Computed values

[DFT (PBEsol)] orthorhombic AlTa₅ (Cmmm): volume per atom = 17.3 Å³/atom
[DFT (r2SCAN)] monoclinic AuPd (Cm): volume per atom = 16.2 Å³/atom
[r²SCAN+D3(BJ)-ATM+SOC] Rh3Ag2Sb (P-3m1): volume per atom = 15.6 Å³/atom
[DFT (PBEsol)] tetragonal Ge₂Ti₂VZr (P4̄m2), under biaxial strain of -0.5% in the (001) plane: volume per atom = 16.2 Å³/atom